Simulation summary

formula & space group & method & result \\
\hline
Rb2PdSe2 & Immm & r2SCAN+rVV10 & rms vibrational amplitude of Se in the a direction at 298 K 0.099 angstrom; u_rms(Se) along b at 298 K 0.094 angstrom; rms vibrational amplitude of selenium in the c direction at 298 K 0.144 angstrom \\
Ta2GaC MAX phase & P63/mmc & r2SCAN meta-GGA & rms vibrational amplitude of tantalum in the c direction at 298 K 0.052 angstrom; root-mean-square displacement of tantalum perpendicular to the c axis at 298 K 0.052 angstrom; rms vibrational amplitude of gallium in the c direction at 298 K 0.056 angstrom; root-mean-square displacement of gallium perpendicular to the c axis at 298 K 0.095 angstrom; rms vibrational amplitude of carbon in the c direction at 298 K 0.065 angstrom; root-mean-square displacement of carbon perpendicular to the c axis at 298 K 0.059 angstrom \\